Compound; Case; Method; Remark; In 1s XPS binding energy shift (initial-state approximation) referenced to the mean of all In sites in the defect-free film [eV]; Defect-induced initial-state shift in the In 1s binding energy of the same atom [eV]
glassy InGaZnO₄; "In atom (bonded to 5 O and 1 H; to 6 O without the defect; 2.15 Å from the defect) at an O vacancy holding one H (charge -1; as H on metal; the missing O was bonded to 3 In and 1 Zn; nearest metals Zn at 1.7 Å, In at 2.0 Å, In at 2.3 Å, In at 2.3 Å and Zn at 3.0 Å)"; r2SCAN meta-GGA; "not checked against measurements; a learned potential made the glass; it may ionize in a larger cell; metals trap two of the electrons, and in HSE06 such forms are almost never as stable as charge +1; without the cell's charged background, about 0.2 eV higher per unit of positive charge; with the core hole its sign may differ"; 0.24; 0.21